* SrHgCl3 (R3c): DFT-PBEsol D_calc 4.340 g/cm3, average distance from each atom to its closest neighbor 2.865 Å, cell length a 7.175 Å, unit cell dimension c 20.32 Å, average of the 4 shortest interatomic distances from the Cl site 2.911 Å
* ScSb3Te6 (R3m): PBE+D3(BJ) D_calc 6.344 g/cm3, average distance from each atom to its closest neighbor 2.974 Å, cell length a 4.215 Å, unit cell dimension c 60.00 Å, average of the 6 shortest interatomic distances from the Sc site 2.939 Å
* Nb2TaCP2 (Cm): DFT-PBE D_calc 8.325 g/cm3, average distance from each atom to its closest neighbor 2.352 Å, cell length a 8.703 Å, unit-cell parameter b 3.227 Å, unit cell dimension c 6.411 Å, β (conventional cell) 102.5 °
* Ga4SnTe7 (P-3m1): PBE+D3(BJ) D_calc 6.681 g/cm3, average distance from each atom to its closest neighbor 2.842 Å, cell length a 4.109 Å, unit cell dimension c 21.95 Å, average of the 6 shortest interatomic distances from the Sn site 3.040 Å
* MoTaC2 (P4/mmm): DFT-PBEsol D_calc 11.80 g/cm3, average distance from each atom to its closest neighbor 2.191 Å, cell length a 3.098 Å, unit cell dimension c 4.410 Å, average of the 6 shortest interatomic distances from the Mo site 2.196 Å
* Mn3CrO6 (R3): DFT-PBE D_calc 5.175 g/cm3, average distance from each atom to its closest neighbor 1.955 Å, cell length a 5.041 Å, unit cell dimension c 13.68 Å, average first-shell bond length around the Mn site 2.000 Å
* NbLi2AsO6 (R3): DFT-PBEsol D_calc 4.483 g/cm3, average distance from each atom to its closest neighbor 1.905 Å, cell length a 5.050 Å, unit cell dimension c 13.97 Å, average of the 6 shortest interatomic distances from the As site 1.863 Å
* In2ZnSe4 (Fmm2): DFT-PBEsol D_calc 5.471 g/cm3, average distance from each atom to its closest neighbor 2.499 Å; vs expt.: In2ZnSe4 (tetragonal): density = 5.36 g/cm³ (directly measured)
* In2SnSe2Te2 (R3m): rev-vdW-DF2 D_calc 6.343 g/cm3, average distance from each atom to its closest neighbor 2.862 Å, cell length a 4.189 Å, unit cell dimension c 39.36 Å, average of the 6 shortest interatomic distances from the In site 2.975 Å
* Sr6N2BiP (Fm-3m): DFT-PBE D_calc 4.760 g/cm3, average distance from each atom to its closest neighbor 2.801 Å, cell length a 10.35 Å, average of the 12 shortest interatomic distances from the P site 3.658 Å
* cuprite (Cu2O), -2% uniaxial strain along [110]: DFT-PBEsol D_calc 6.203 g/cm3, average distance from each atom to its closest neighbor 1.840 Å, shortest O–neighbor distance in the first coordination shell 1.839 Å, largest O–ligand distance in the first coordination shell 1.841 Å, ⟨ε_⊥⟩ 0.962 %; vs expt.: unstrained Cu2O (cuprite, Pn-3m): density = 5.9 g/cm³
* MnNiCoPd (P4mm): DFT-PBEsol D_calc 9.448 g/cm3, average distance from each atom to its closest neighbor 2.502 Å, cell length a 2.643 Å, unit cell dimension c 7.019 Å, average of the 8 shortest interatomic distances from the Ni site 2.479 Å
* GaAl3O6 (R32): DFT-PBEsol D_calc 4.627 g/cm3, average distance from each atom to its closest neighbor 1.870 Å, cell length a 4.832 Å, unit cell dimension c 26.27 Å
* Al4SbN3 (Cm): DFT (r2SCAN) D_calc 3.799 g/cm3, average distance from each atom to its closest neighbor 1.969 Å, cell length a 11.63 Å, unit-cell parameter b 3.210 Å, unit cell dimension c 6.469 Å, β (conventional cell) 100.4 °
* rock-salt LaP, +2.4% biaxial strain in the (001) plane: DFT-PBE D_calc 4.890 g/cm3, average distance from each atom to its closest neighbor 3.003 Å, shortest P–neighbor distance in the first coordination shell 3.003 Å, largest P–ligand distance in the first coordination shell 3.099 Å, strain along the (001) plane normal -0.796 %; vs expt.: unstrained LaP (cubic, Fm-3m): density = 5.18 g/cm³ (theoretical density)
* ZrCoBi (F-43m), +3% biaxial strain in the (110) plane: DFT (r2SCAN) D_calc 9.729 g/cm3, average distance from each atom to its closest neighbor 2.664 Å, shortest Bi–neighbor distance in the first coordination shell 2.687 Å, largest Bi–ligand distance in the first coordination shell 2.737 Å, strain along the (110) plane normal -2.322 %